First-principles data

Q: What does transition-state theory on CCSD(T)//PBE0-D3(BJ) give for the gas-phase reaction InEt3 + HF → InEt2F + C2H6 (remark: not checked against measurements; the reactants first form a complex; the barrier from the reactants' complex may be much higher)?
A: The log10 of the pseudo-first-order rate constant in s⁻¹ at 100 Pa of co-reactant and 200 °C is 1.9, the log10 of the pseudo-first-order rate constant in s⁻¹ at 100 Pa of co-reactant and 300 °C is 2.0 and the log10 of the pseudo-first-order rate constant in s⁻¹ at 100 Pa of co-reactant and 400 °C is 2.1.

Task: estimate the transition-state theory on r²SCAN-D4//PBE0-D3(BJ) result for the gas-phase reaction BBr3 + HF → BFBr2 + HBr (remark: not checked against measurements; the barrier from the reactants' complex may be much higher).
Answer: log10 of the pseudo-first-order rate constant in s⁻¹ at 100 Pa of co-reactant and 200 °C -1.5, log10 of the pseudo-first-order rate constant in s⁻¹ at 100 Pa of co-reactant and 300 °C -0.7 and log10 of the pseudo-first-order rate constant in s⁻¹ at 100 Pa of co-reactant and 400 °C -0.1

Task: estimate the transition-state theory on r²SCAN-D4//PBE0-D3(BJ) result for the gas-phase reaction Ge(OMe)4 + NH3 → Ge(NH2)(OMe)3 + MeOH (remark: not checked against measurements; the barrier from the reactants' complex may be much higher).
Answer: log10 of the pseudo-first-order rate constant in s⁻¹ at 100 Pa of co-reactant and 200 °C -4.3, log10 of the pseudo-first-order rate constant in s⁻¹ at 100 Pa of co-reactant and 300 °C -3.1 and log10 of the pseudo-first-order rate constant in s⁻¹ at 100 Pa of co-reactant and 400 °C -2.3

Q: What does transition-state theory on r²SCAN-D4//PBE0-D3(BJ) give for the gas-phase reaction BiMe3 + NH3 → BiMe2(NH2) + CH4 (remark: not checked against measurements; the barrier from the reactants' complex may be much higher)?
A: The log10 of the pseudo-first-order rate constant in s⁻¹ at 100 Pa of co-reactant and 200 °C is -14.6, the log10 of the pseudo-first-order rate constant in s⁻¹ at 100 Pa of co-reactant and 300 °C is -11.5 and the log10 of the pseudo-first-order rate constant in s⁻¹ at 100 Pa of co-reactant and 400 °C is -9.2.

Task: estimate the transition-state theory on ωB97M-V//PBE0-D3(BJ) result for the gas-phase reaction Se(NEt2)2 + H2O → Se(NEt2)(OH) + HNEt2 (remark: not checked against measurements; the barrier from the reactants' complex may be much higher).
Answer: log10 of the pseudo-first-order rate constant in s⁻¹ at 100 Pa of co-reactant and 200 °C -12.0, log10 of the pseudo-first-order rate constant in s⁻¹ at 100 Pa of co-reactant and 300 °C -9.5 and log10 of the pseudo-first-order rate constant in s⁻¹ at 100 Pa of co-reactant and 400 °C -7.8

Q: What does transition-state theory on r²SCAN-D4//PBE0-D3(BJ) give for the gas-phase reaction Al(iBu)3 + NH3 → Al(iBu)2(NH2) + isobutane (remark: not checked against measurements; the barrier from the reactants' complex may be much higher)?
A: The log10 of the pseudo-first-order rate constant in s⁻¹ at 100 Pa of co-reactant and 200 °C is 2.3, the log10 of the pseudo-first-order rate constant in s⁻¹ at 100 Pa of co-reactant and 300 °C is 2.4 and the log10 of the pseudo-first-order rate constant in s⁻¹ at 100 Pa of co-reactant and 400 °C is 2.4.

Task: estimate the transition-state theory on r²SCAN-D4//PBE0-D3(BJ) result for the gas-phase reaction Sn(NEtMe)4 + NH3 → Sn(NH2)(NEtMe)3 + HNEtMe (remark: not checked against measurements; the barrier from the reactants' complex may be much higher).
Answer: log10 of the pseudo-first-order rate constant in s⁻¹ at 100 Pa of co-reactant and 200 °C -1.0, log10 of the pseudo-first-order rate constant in s⁻¹ at 100 Pa of co-reactant and 300 °C -0.5 and log10 of the pseudo-first-order rate constant in s⁻¹ at 100 Pa of co-reactant and 400 °C -0.2

Task: estimate the transition-state theory on PBE0-D3(BJ)//ωB97M-V result for the gas-phase reaction BiI3 + H2O → BiI2(OH) + HI (remark: not checked against measurements; the saddle lies below the separated products; the barrier from the reactants' complex may be much higher).
Answer: log10 of the pseudo-first-order rate constant in s⁻¹ at 100 Pa of co-reactant and 200 °C -5.6, log10 of the pseudo-first-order rate constant in s⁻¹ at 100 Pa of co-reactant and 300 °C -4.1 and log10 of the pseudo-first-order rate constant in s⁻¹ at 100 Pa of co-reactant and 400 °C -3.0

Task: estimate the transition-state theory on CCSD(T)//PBE0-D3(BJ) result for the gas-phase reaction GeBr4 + NH3 → GeBr3(NH2) + HBr (remark: not checked against measurements; the barrier from the reactants' complex may be much higher).
Answer: log10 of the pseudo-first-order rate constant in s⁻¹ at 100 Pa of co-reactant and 200 °C -5.1, log10 of the pseudo-first-order rate constant in s⁻¹ at 100 Pa of co-reactant and 300 °C -3.8 and log10 of the pseudo-first-order rate constant in s⁻¹ at 100 Pa of co-reactant and 400 °C -2.8

Task: estimate the transition-state theory on ωB97M(2)//PBE0-D3(BJ) result for the gas-phase reaction SiH3(NSi2H6) + HF → SiH2F(NSi2H6) + H2 (NSi2H6: disilylamido) (remark: not checked against measurements; the barrier from the reactants' complex may be much higher).
Answer: log10 of the pseudo-first-order rate constant in s⁻¹ at 100 Pa of co-reactant and 200 °C -9.6, log10 of the pseudo-first-order rate constant in s⁻¹ at 100 Pa of co-reactant and 300 °C -7.4 and log10 of the pseudo-first-order rate constant in s⁻¹ at 100 Pa of co-reactant and 400 °C -5.9

Q: What does transition-state theory on r²SCAN-D4//ωB97M-V give for the gas-phase reaction AlCl3 + H2S → AlCl2(SH) + HCl (remark: not checked against measurements; the saddle lies below the separated products; the barrier from the reactants' complex may be much higher)?
A: The log10 of the pseudo-first-order rate constant in s⁻¹ at 100 Pa of co-reactant and 200 °C is 2.7, the log10 of the pseudo-first-order rate constant in s⁻¹ at 100 Pa of co-reactant and 300 °C is 3.2 and the log10 of the pseudo-first-order rate constant in s⁻¹ at 100 Pa of co-reactant and 400 °C is 3.2.

Q: What does transition-state theory on PBE0-D3(BJ) give for the gas-phase reaction SbMe3 + H2O → SbMe2(OH) + CH4 (remark: not checked against measurements; the barrier from the reactants' complex may be much higher)?
A: The log10 of the pseudo-first-order rate constant in s⁻¹ at 100 Pa of co-reactant and 200 °C is -15.9, the log10 of the pseudo-first-order rate constant in s⁻¹ at 100 Pa of co-reactant and 300 °C is -12.6 and the log10 of the pseudo-first-order rate constant in s⁻¹ at 100 Pa of co-reactant and 400 °C is -10.2.